Computed values

Hf3CN2 (space group Cmmm); WC (remark: doubtful: it includes the strain energy of another functional's geometry); E − E(I4/mmm ordering): -1.348 meV per atom
Pb3S2Te (space group Cmcm); r2SCAN+rVV10; E − E(I4/mmm ordering): -5.137 meV per atom
Pb3STe2 (space group Cmcm); PBEsol; E − E(I4/mmm ordering): -2.665 meV per atom
Co2NiSi6 (space group Cmmm); PET-OMat-S (machine-learned potential); E − E(I4/mmm ordering): -2.680 meV per atom
HfZr2TiN4 (space group Cccm); optB88-vdW (remark: doubtful: it includes the strain energy of another functional's geometry); E − E(I4/mmm ordering): -7.737 meV per atom
PtNi2 (space group Cmcm); PBE (remark: doubtful: it includes the strain energy of another functional's geometry); E − E(I4/mmm ordering): -31.73 meV per atom
FeNi2 (space group Cmmm); LDA (remark: doubtful: it includes the strain energy of another functional's geometry); E − E(I4/mmm ordering): -14.07 meV per atom